Simulation summary

Formula, Space group, System, Theory, Remark, Result
ordered Mg0.2Zn0.8O, #119, "(110)-plane biaxial strain: +3%, cell clamped out of plane", DFT (PBEsol), -, "harmonic average of the effective mass of holes over crystal directions 0.517 mₑ; elastic strain energy 17.47 meV per atom; average in-plane normal stress (+ tensile, − compressive) 7.699 GPa"
ordered Ba0.5Sr0.5ZrO3, #25, -, DFT (PBEsol), doubtful, harmonic average of the effective mass of holes over crystal directions 1.392 mₑ